Within r2SCAN, a neutral vacancy on the silicon sublattice in Fe11Si5 (Pm-3m) (under Si-rich growth conditions, 1a site at x = 0, y = 0, z = 0) is found to have a formation enthalpy of 0.18 eV. A neutral vacancy on the barium sublattice in BaCuV2O7 (Pnma) (Ba-rich growth conditions) was studied in r2SCAN, where its formation enthalpy equals 9.90 eV. A neutral vacancy on the zinc sublattice in Hg2CdZnS4 (I-42m) (Zn-rich growth conditions) was studied in r2SCAN, where its formation enthalpy equals 3.82 eV. A neutral vacancy on the germanium sublattice in scheelite-type zirconium germanate (Ge-rich growth conditions) was studied in r2SCAN, where its formation enthalpy equals 10.44 eV. A neutral vacancy on the sulfur sublattice in magnesium scandium sulfide (Fd-3m) (S-rich growth conditions) was studied in r2SCAN, where its formation enthalpy equals 4.65 eV. A neutral Al vacancy in Pd8Al21 (I41/a) (site 16f at 0.07 0.16 0.35, Al-rich) was studied in r2SCAN, where its formation enthalpy equals 0.36 eV. Within r2SCAN, a neutral vacancy on the strontium sublattice in SrPt4Ge12 (Im-3) (Sr-rich growth conditions) is found to have a formation enthalpy of 3.92 eV. Within r2SCAN, a neutral vacancy on the palladium sublattice in Pd2Zn (Pnma) (Wyckoff position 4c at (0.04, 0.25, 0.22), Pd-rich limit) is found to have a formation enthalpy of 1.28 eV. Within r2SCAN+rVV10, a neutral vacancy on the silver sublattice in AgZn2AlTe4 (I-42m) (Ag-rich growth conditions) is found to have a formation enthalpy of 0.70 eV. Within r2SCAN, a neutral vacancy on the oxygen sublattice in clinoenstatite (magnesium metasilicate) (P2_1/c) (4e site (0.39, 0.22, 0.51), under O-rich conditions) is found to have a formation enthalpy of 5.96 eV. A neutral Ag vacancy in AgCu2TeO6 (C2/c) (Ag-rich) was studied in r2SCAN, where its formation enthalpy equals 1.74 eV. Within r2SCAN, a neutral vacancy on the hafnium sublattice in Hf7ZrO16 (P1) (under Hf-rich growth conditions, 1a site at x = 0.05, y = 0.55, z = 0.07) is found to have a formation enthalpy of 15.89 eV. Within r2SCAN+rVV10, a neutral vacancy on the antimony sublattice in BaZn2Sb2 (Pnma) (Wyckoff position 4c at (0.48, 0.25, 0.84), Sb-rich limit) (remark: ends as Zn on Sb's site beside a vacancy of Zn) is found to have a formation enthalpy of 2.03 eV. A neutral vacancy on the tin sublattice in Cu3Ti-type Cu3Sn (Sn-rich growth conditions) was studied in r2SCAN (remark: ends as Cu on Sn's site beside a vacancy of Cu), where its formation enthalpy equals 0.84 eV. Within r2SCAN, a neutral vacancy on the nitrogen sublattice in Zr3Al3N (Fd-3m) (N-rich growth conditions) is found to have a formation enthalpy of 3.94 eV. Within r2SCAN, a neutral vacancy on the scandium sublattice in Sc2GeO5 (C2/c) (Wyckoff position 8f (0.15, 0.35, 0.94), in the Sc-rich limit) is found to have a formation enthalpy of 14.36 eV. A neutral vacancy on the iron sublattice in FeCo2B (Pnma) (Fe-rich growth conditions) was studied in r2SCAN, where its formation enthalpy equals 1.76 eV. A neutral vacancy on the hydrogen sublattice in K3PtH5 (P4/mbm) (2b position, fractional coordinates (0, 0, 0.5), hydrogen-rich conditions) was studied in r2SCAN, where its formation enthalpy equals 1.14 eV. Within r2SCAN, a neutral N vacancy in LiPr2(CN2)2F3 (C2/c) (site 8f at 0.14 0.3 0.04, N-rich) is found to have a formation enthalpy of 3.33 eV. Within r2SCAN, a neutral vacancy on the gallium sublattice in low-temperature rhombohedral GaMo4S8 (Ga-rich growth conditions) is found to have a formation enthalpy of 3.19 eV. A neutral vacancy on the selenium sublattice in Ba2SiSe4 (P2_1/m) (4f site (0.01, 0.51, 0.28), under Se-rich conditions) was studied in r2SCAN+rVV10, where its formation enthalpy equals 2.61 eV. A neutral vacancy on the fluorine sublattice in Au3F8 (P2_1/c) (4e site (0.18, 0.6, 0.36), under F-rich conditions) was studied in r2SCAN+rVV10, where its formation enthalpy equals 2.43 eV. A neutral vacancy on the rhodium sublattice in parkerite-type Rh3Bi2Se2 (Wyckoff position 4g (0, 0.24, 0), Rh-rich limit) was studied in r2SCAN, where its formation enthalpy equals 0.71 eV. Within r2SCAN, a neutral vacancy on the oxygen sublattice in nordenskiöldine (CaSn(BO3)2) (O-rich growth conditions) is found to have a formation enthalpy of 5.53 eV. A neutral vacancy on the phosphorus sublattice in LaNi2P2 (I4/mmm) (P-rich growth conditions) was studied in r2SCAN, where its formation enthalpy equals 2.52 eV. Within r2SCAN, a neutral vacancy on the chlorine sublattice in Sr2BN2Cl (Pnma) (Cl-rich growth conditions) is found to have a formation enthalpy of 4.89 eV. Within r2SCAN, a neutral vacancy on the chromium sublattice in L21 Co2CrGa (Cr-rich growth conditions) (remark: ends as Co on Cr's site beside a vacancy of Co) is found to have a formation enthalpy of 1.10 eV. A neutral vacancy on the indium sublattice in SrIn (Fdd2) (16b position, fractional coordinates (0.12, 0.21, 0.96), indium-rich conditions) was studied in r2SCAN, where its formation enthalpy equals 1.70 eV. A neutral vacancy on the zinc sublattice in AgZnCr4Se8 (F-43m) (Zn-rich growth conditions) was studied in r2SCAN, where its formation enthalpy equals 2.48 eV. A neutral vacancy on the sulfur sublattice in BaAgSF (P4/nmm) (S-rich growth conditions) was studied in r2SCAN, where its formation enthalpy equals 2.51 eV. A neutral La vacancy in La2Ni2O5 (C2/c) (La-rich) was studied in r2SCAN+U, where its formation enthalpy equals 10.42 eV. A neutral vacancy on the antimony sublattice in Sb8Se3S9 (P-1) (Wyckoff 2i, x = 0.11, y = 0.33, z = 0.97, antimony-rich growth) was studied in r2SCAN+rVV10, where its formation enthalpy equals 2.22 eV.